formula; space group; theory; result
ordered BaSe0.75S0.25; Cmmm, No. 65; r2SCAN+rVV10; "electron DOS mass mde 1.0 m0; conduction-band effective DOS at 300 K 2.5e+19 cm^-3; ΔE to next CB 0.00 eV; effective mass of holes 0.85 m0; mdh* 2.0 m0; effective valence band density of states (300 K) 7.1e+19 cm^-3"
V4Pb3O3F19; Cc, No. 9; r2SCAN+U; "electron DOS mass mde 18 m0; conduction-band effective DOS at 300 K 1.9e+21 cm^-3; energy difference from the first conduction band to the next with the same spin 0.00 eV; energy of the opposite-spin conduction band minimum above the CBM 0.24 eV; effective mass of holes 26 m0; mdh* 10 m0"
TcCs2ICl5; I4mm, No. 107; r2SCAN+rVV10; "electron DOS mass mde 8.9 m0; conduction-band effective DOS at 300 K 6.6e+20 cm^-3; energy difference from the first conduction band to the next with the same spin 0.00 eV; effective mass of holes 2.3 m0; mdh* 3.4 m0; effective valence band density of states (300 K) 1.6e+20 cm^-3"
Rb2ThB2O6; R-3m, No. 166; DFT-r2SCAN; "electron DOS mass mde 0.50 m0; conduction-band effective DOS at 300 K 8.8e+18 cm^-3; ΔE to next CB 0.27 eV; effective mass of holes 2.9 m0; mdh* 4.0 m0; effective valence band density of states (300 K) 2e+20 cm^-3"
gallium tin fluoride GaSnF4; C2/m, No. 12; DFT-r2SCAN; "electron DOS mass mde 1.2 m0; conduction-band effective DOS at 300 K 3.1e+19 cm^-3; ΔE to next CB 0.94 eV; effective mass of holes 3.8 m0; mdh* 11 m0; effective valence band density of states (300 K) 9.5e+20 cm^-3"
C6H2N3Cl3; P21; r2SCAN+rVV10; "electron DOS mass mde 8.8 m0; conduction-band effective DOS at 300 K 6.5e+20 cm^-3; ΔE to next CB 0.00 eV; effective mass of holes 5.3 m0; mdh* 4.9 m0; effective valence band density of states (300 K) 2.7e+20 cm^-3"
Ag3InAl2Se6; I-4; r2SCAN+rVV10; "electron DOS mass mde 0.15 m0; conduction-band effective DOS at 300 K 1.4e+18 cm^-3; ΔE to next CB 1.22 eV; effective mass of holes 1.2 m0; mdh* 1.5 m0; effective valence band density of states (300 K) 4.5e+19 cm^-3"
TbY3V4O16; C222; DFT-r2SCAN; "electron DOS mass mde 1.2 m0; conduction-band effective DOS at 300 K 3.3e+19 cm^-3; ΔE to next CB 0.35 eV; effective mass of holes 4.2 m0; mdh* 6.1 m0; effective valence band density of states (300 K) 3.8e+20 cm^-3"